Computed values

## Zn7CdS8 in P3m1, trigonal, under +5.4% shear between [0001] and [1-100]
DFT (PBE) results
average distance from each atom to its closest neighbor: 2.366 Å
minimum first-shell distance around Cd: 2.490 Å
longest Cd–X distance (X = first-shell neighbor): 2.554 Å

## In2GeSiO7 in Cm, monoclinic, under +4.5% shear between [001] and [010]
DFT (PBEsol) results
average distance from each atom to its closest neighbor: 1.762 Å
minimum first-shell distance around O: 1.613 Å
longest O–X distance (X = first-shell neighbor): 1.765 Å

## Sn2CuAu in Imm2, orthorhombic, -1.5% [010] uniaxial strain, lateral dimensions fixed
DFT (PBEsol) results
average distance from each atom to its closest neighbor: 2.615 Å
minimum first-shell distance around Cu: 2.431 Å
longest Cu–X distance (X = first-shell neighbor): 2.823 Å

## In2Hg2O5, sheet
DFT (PBEsol) results
average distance from each atom to its closest neighbor: 2.258 Å
z_max − z_min of the atomic positions: 10.24 Å
lattice constant a: 3.340 Å
mean bond length between the Hg site and its 6 nearest neighbours: 2.423 Å

## Mo2S3Se in Imm2, orthorhombic, (001) in-plane biaxial strain of +3%, no out-of-plane cell relaxation
PBE+D3(BJ) results
average distance from each atom to its closest neighbor: 2.422 Å
minimum first-shell distance around S: 2.389 Å
longest S–X distance (X = first-shell neighbor): 2.427 Å

## TaGe2 in I4/mmm, on the lattice of WGe2
DFT (PBE) results
average distance from each atom to its closest neighbor: 2.731 Å
mean bond length between the Ta site and its 10 nearest neighbours: 2.740 Å

## CuAgMg in Imma, orthorhombic, +2% [010] uniaxial strain, lateral dimensions fixed
DFT (PBEsol) results
average distance from each atom to its closest neighbor: 2.669 Å
minimum first-shell distance around Ag: 2.596 Å
longest Ag–X distance (X = first-shell neighbor): 3.096 Å

## Ba2Mn2Sb3Bi in Immm, +3% biaxial strain in the (001) plane, other dimensions held
DFT (PBE) results
average distance from each atom to its closest neighbor: 3.130 Å
minimum first-shell distance around Sb: 2.771 Å
longest Sb–X distance (X = first-shell neighbor): 3.295 Å

## VTaC2 in P4/mmm, tetragonal, fixed TaNbC2 cell
DFT (PBE) results
average distance from each atom to its closest neighbor: 2.239 Å
mean bond length between the V site and its 6 nearest neighbours: 2.239 Å

## PtIrSi2 in Pmn21, orthorhombic, under +3% shear between [010] and [100]
DFT (PBEsol) results
average distance from each atom to its closest neighbor: 2.398 Å
minimum first-shell distance around Pt: 2.401 Å
longest Pt–X distance (X = first-shell neighbor): 2.983 Å

## Ta2N3 in P-3m1, trigonal, fixed V2N3 cell
DFT (PBEsol) results
average distance from each atom to its closest neighbor: 1.728 Å
mean bond length between the Ta site and its 6 nearest neighbours: 2.018 Å

## SnGeSeTe in Pmc21, orthorhombic, (100) in-plane biaxial strain of +2%, no out-of-plane cell relaxation
r2SCAN+rVV10 results
average distance from each atom to its closest neighbor: 2.653 Å
minimum first-shell distance around Se: 2.523 Å
longest Se–X distance (X = first-shell neighbor): 2.783 Å

## hafnium disulfide (HfS2), sheet
DFT (PBE) results
average distance from each atom to its closest neighbor: 2.552 Å
z_max − z_min of the atomic positions: 2.890 Å
lattice constant a: 3.643 Å
mean bond length between the Hf site and its 6 nearest neighbours: 2.552 Å

## HfCdSi2O7 in C2, monoclinic, (100) in-plane biaxial strain of -2.4%, no out-of-plane cell relaxation
DFT (PBEsol) results
average distance from each atom to its closest neighbor: 1.705 Å
minimum first-shell distance around Cd: 2.166 Å
longest Cd–X distance (X = first-shell neighbor): 2.223 Å

## Bi3GaSc2 in P-6m2, hexagonal, (11-20) in-plane biaxial strain of -2.25%, no out-of-plane cell relaxation
DFT (PBE) results
average distance from each atom to its closest neighbor: 2.946 Å
minimum first-shell distance around Bi: 2.961 Å
longest Bi–X distance (X = first-shell neighbor): 3.156 Å

## Sn4Li9 in P63/mmc, hexagonal, (0001) in-plane biaxial strain of +1.6%, no out-of-plane cell relaxation
DFT (PBE) results
average distance from each atom to its closest neighbor: 2.823 Å
minimum first-shell distance around Sn: 2.695 Å
longest Sn–X distance (X = first-shell neighbor): 3.391 Å

## Al3ScO6 in Pm, monoclinic, fixed GaAl3O6 cell
DFT (PBEsol) results
average distance from each atom to its closest neighbor: 1.749 Å
mean bond length between the Sc site and its 4 nearest neighbours: 1.950 Å

## Pd2LaSb2 in P4/nmm, tetragonal, under +3.38% shear between [110] and [001]
DFT (PBE) results
remark: doubtful: the cells may differ in a second way, such as a distortion that only some of them made, so their differences needn't come from the stated change
average distance from each atom to its closest neighbor: 2.795 Å
minimum first-shell distance around Pd: 2.617 Å
longest Pd–X distance (X = first-shell neighbor): 2.712 Å

## ZrSn2S6 in P-3m1, trigonal, fixed Sn2PtS6 cell
PBE+D3(BJ) results
average distance from each atom to its closest neighbor: 2.558 Å
mean bond length between the Zr site and its 6 nearest neighbours: 2.549 Å

## Zn4MgO8 in F-43m, cubic, fixed MgMn4O8 cell
DFT (PBE) results
average distance from each atom to its closest neighbor: 1.964 Å
mean bond length between the Zn site and its 6 nearest neighbours: 1.990 Å

## molybdenum ditelluride (MoTe2), sheet
DFT (PBEsol) results
average distance from each atom to its closest neighbor: 2.706 Å
z_max − z_min of the atomic positions: 3.611 Å
lattice constant a: 3.491 Å
mean bond length between the Mo site and its 6 nearest neighbours: 2.706 Å

## Ta3CN2 in Amm2, orthorhombic, (010) in-plane biaxial strain of +1.5%, no out-of-plane cell relaxation
DFT (PBEsol) results
average distance from each atom to its closest neighbor: 2.102 Å
minimum first-shell distance around N: 2.043 Å
longest N–X distance (X = first-shell neighbor): 2.198 Å

## antimony (Sb), sheet, +2% equibiaxial in-plane strain
DFT (PBEsol) results
average distance from each atom to its closest neighbor: 2.825 Å
z_max − z_min of the atomic positions: 2.790 Å
minimum first-shell distance around Sb: 2.825 Å
longest Sb–X distance (X = first-shell neighbor): 2.938 Å

## cubic RbPbI3 in Pm-3m, on the lattice of CsPbI3
r2SCAN meta-GGA results
average distance from each atom to its closest neighbor: 3.438 Å
mean bond length between the Rb site and its 12 nearest neighbours: 4.490 Å